With HSE06, we obtain for an As atom occupying a Cd lattice site (As_Cd) in hexagonal cadmium sulfide a highest stable charge state of 3 e and a lowest stable charge state of 0.00 e.
Calculations on a Cl atom occupying an As lattice site (Cl_As) in zinc-blende indium arsenide in F-43m with DD-RSH-CAM (remark: this method missed its lab check) yield a highest stable charge state of 2 e and a lowest stable charge state of 0.00 e.
With DD-RSH-CAM, we obtain for a Ti atom occupying an Al lattice site (Ti_Al) in wurtzite aluminum nitride (remark: this method missed its lab check) a highest stable charge state of 1 e and a lowest stable charge state of -1 e.
With r²SCAN with HSE06 band edges, we obtain for interstitial Fe in cubic BAs in F-43m (remark: a lower state may be missing) a highest stable charge state of 1 e and a lowest stable charge state of 0.00 e.
Calculations on a substitutional F impurity (F_C) in cubic diamond (carbon) with HSE06 (remark: a charge may not be stable; a further charge may be stable) yield a highest stable charge state of 1 e and a lowest stable charge state of -1 e.
Calculations on As in an interstitial position (Asᵢ) in alpha-silicon nitride with DD-RSH-CAM (remark: a lower state may be missing; a further charge may be stable; this method missed its lab check) yield a highest stable charge state of 3 e.
Calculations on Si in an interstitial position (Siᵢ) in tetragonal zirconia with r²SCAN with HSE06 band edges (remark: a further charge may be stable; a lower state may be missing) yield a highest stable charge state of 4 e.
With DD-RSH-CAM, we obtain for C in an interstitial position (Cᵢ) in h-boron nitride in P6₃/mmc (remark: a lower state may be missing; this method missed its lab check) a highest stable charge state of 2 e and a lowest stable charge state of -2 e.